Calculated properties

1. Mg2Ni2MnF10 [P42/mnm, #136]: r2SCAN+U (remark: the magnetic order is undecided) highest magnetic moment on any atom 4.24 μB, magnetic polarization J 0.00 T, FM stabilisation energy against the most favourable competing order -5 meV per magnetic atom
2. alpha-germanium monoselenide [Pnma, #62]: rev-vdW-DF2 formation energy per atom -0.2 eV per atom; vs experiment: formation enthalpy = -50.3 kJ/mol (298.15 K, fluorine combustion calorimetry)
3. KCuO [Cmcm, #63]: HSE06 computed smallest valence-to-conduction band separation at the same k-point 2.39 eV
4. Ba2AuIrO6 [I4/m, #87]: r2SCAN net magnetization 0.0 Bohr magnetons per atom
5. BaCu2O4 [Fmmm, #69]: r2SCAN formation energy per atom -1.4 eV per atom
6. ZrCuSn [P63mc, #186]: r2SCAN modulus of rigidity (G) 67 GPa, Young's modulus 167 GPa
7. CuFe2O4 [Cm]: r2SCAN density 5.42 g cm⁻³, decomposition energy (negative if stable) 79 meV/atom, atomization energy per atom 4.86 eV per atom, N(EF) 0.14 per eV per atom; vs experiment: CuFe2O4 (spinel): density = 5.35 g/cm³ (X-ray density)
8. Cs2LiLuF6 [Fm-3m, #225]: HSE06 computed smallest valence-to-conduction band separation at the same k-point 9.38 eV
9. Hg3Te2At2 [I212121, #24]: r2SCAN+rVV10 formation energy per atom -0.2 eV per atom
10. MgNb2Si2 [P4/mbm, #127], non-spin-polarized: r2SCAN formation energy per atom -0.5 eV per atom
11. SrCdFe2O5 [Cc, #9]: r2SCAN+U highest magnetic moment on any atom 3.88 μB, magnetic polarization J 0.00 T, FM stabilisation energy against the most favourable competing order -226 meV per magnetic atom
12. LiMgMn2Te4 [I-4, #82]: r2SCANh formation energy per atom -0.8 eV per atom